Calculated properties

According to DFT-PBEsol, In5N3As2 [I-4m2] has an E_form of 0.00 eV per atom.
At the DFT-PBEsol level, Sn4S5Se3 [Cm] shows an E_form of -0.39 eV per atom.
At the PET-OMat-S (machine-learned potential) level, ReNiCa3Se7 [I4mm] shows an E_form of -0.81 eV per atom.
According to DFT-PBEsol, MoLiSO [R3m] has an E_form of -1.36 eV per atom.
At the revPBE+D3(BJ) level, Bi3SbSe6 [R3m] (remark: doubtful: it includes the strain energy of another functional's geometry) shows an E_form of -0.37 eV per atom.
According to DFT (r2SCAN), fluorite-type Sn2Pt [Fm-3m] has an E_form of -0.44 eV per atom.
At the DFT (LDA) level, MoNbS4 [P-6m2] shows an E_form of -1.16 eV per atom.
At the TPSS level, FeBiLa2O6 [P-6m2] (remark: doubtful: it includes the strain energy of another functional's geometry) shows an E_form of -2.31 eV per atom.
At the PBE+D3(BJ) level, La2O3 [Pnma] (remark: doubtful: it includes the strain energy of another functional's geometry) shows an E_form of -3.35 eV per atom. Measurements on La2O3 (P-3m1) find a formation enthalpy of -447.3 kcal/mol.
At the rSCAN level, AlPO4 [Pnma] (remark: doubtful: it includes the strain energy of another functional's geometry) shows an E_form of -2.88 eV per atom. Measurements on AlPO4 (phase not stated) find a formation enthalpy of -2.9949 eV/atom (single crystal, 298 K).
According to DFT-PBEsol, SnHgZn2 [Cm] has an E_form of 0.10 eV per atom.
According to rev-vdW-DF2, Sn3As4 [P6_3/m] has an E_form of 0.20 eV per atom.
According to DFT (r2SCAN), PdCo3GeSi3 [R3] (remark: doubtful: it includes the strain energy of another functional's geometry) has an E_form of -0.28 eV per atom.
According to DFT (LDA), VTaN2 [P-6m2] (P-6m2 ordering, 33% unlike pairs) (remark: doubtful: it includes the strain energy of another functional's geometry) has an E_form of -1.29 eV per atom.
According to PET-MAD-S 1.6 (machine-learned potential), ordered Ba0.5Ca0.5FCl [R-3m] has an E_form of -3.25 eV per atom.
At the SevenNet-0 (machine-learned potential) level, Cr2AlCuSe6 [R3] shows an E_form of -0.52 eV per atom.
According to SevenNet-l3i5 (machine-learned potential), NbBiBa2O6 [I4/m] has an E_form of -2.43 eV per atom.
According to DFT (r2SCAN), Ni2PtIrSi4 [Pm] has an E_form of -0.61 eV per atom.
According to PBEsol+D3, SrMgO4 [I422] has an E_form of -1.76 eV per atom.
According to r2SCAN+D3(BJ), W3MoSe3Te5 [Pm] has an E_form of -0.31 eV per atom.
At the r2SCAN+D4 level, Al2GaAs2Sb [P3m1] shows an E_form of -0.39 eV per atom.
According to DFT-PBE, GaSc2YN4 [P2/m] has an E_form of -1.35 eV per atom.
At the DFT-PBE level, ordered Hf0.5Zr0.5N [P-6m2] (P-6m2 ordering, 25% unlike pairs) (remark: doubtful: it includes the strain energy of another functional's geometry) shows an E_form of -1.68 eV per atom.
At the SevenNet-l3i5+D3(BJ) (machine-learned potential) level, Ba7CaSn8O24 [Pm-3m] shows an E_form of -2.30 eV per atom.